Calculated properties

When a P$_{Al}$ center in alpha-alumina (space group No. 167) (charge -1, spin 1/2, about C3 symmetry, nucleus: Al with 6 O at 1.79 to 2.06 Å, 2.96 Å from the atom with the most spin, mean of 3 alike) is calculated with HSE06 (remark: the isotropic part lacks core polarization), the principal ²⁷Al hyperfine coupling of smallest magnitude is 2.31 MHz, the intermediate-magnitude principal value of the ²⁷Al hyperfine tensor is 2.83 MHz and the largest-magnitude principal value of the ²⁷Al hyperfine tensor is 4.45 MHz.